crystal	system	method	remark	electromechanical coupling coefficient k_t² [%]
wz-AlN with O impurities on 6.25% of anion lattice sites, compensated by vacancies on 2.08% of cation lattice sites	Al₄₇N₄₅O₃ supercell, +2% biaxial strain in the (0001) film plane	DFT-LDA	the same calculation in r2SCAN+rVV10 missed its lab check	13.7